DFT results

crystal	symmetry	system	theory	remark	result
La2Fe17	R-3m	-	DFT (PBEsol)	-	D(E) averaged from about 0.4 eV below to about 0.4 eV above E_F 1.425 states/eV per atom; electron spin polarization in an energy window around E_F -5.32 %; maximum local spin moment 2.443 μ_B
In6IrTeSe	P-62c	-	DFT (r2SCAN)	-	D(E) averaged from about 0.4 eV below to about 0.4 eV above E_F 0.398 states/eV per atom
cubic In4Sn4Bi3Sb	P-43m, no. 215	-	hybrid DFT (HSE06)	doubtful	D(E) averaged from about 0.4 eV below to about 0.4 eV above E_F 0.340 states/eV per atom
monoclinic La4Y2Ge3Se3	Cm, no. 8	-	HISS	-	D(E) averaged from about 0.4 eV below to about 0.4 eV above E_F 0.175 states/eV per atom
cubic LaAg3O4	Pm-3n, no. 223	on the lattice of LaCu3O4	DFT (PBEsol)	-	D(E) averaged from about 0.4 eV below to about 0.4 eV above E_F 0.296 states/eV per atom
HfWN2	P-6	+0.8% biaxial strain in the (10-10) plane	DFT (LDA)	-	D(E) averaged from about 0.4 eV below to about 0.4 eV above E_F 0.163 states/eV per atom; E_strained − E_unstrained 2.818 meV per atom; average in-plane stress (σ_xx + σ_yy)/2 (tensile > 0) 4.959 GPa
cubic Ni3Pb	Pm-3m, no. 221	-	DFT (PBEsol)	-	D(E) averaged from about 0.4 eV below to about 0.4 eV above E_F 0.930 states/eV per atom
tetragonal RhIn2	I4/mcm, no. 140	-	LDA (VWN)+SOC	-	D(E) averaged from about 0.4 eV below to about 0.4 eV above E_F 0.516 states/eV per atom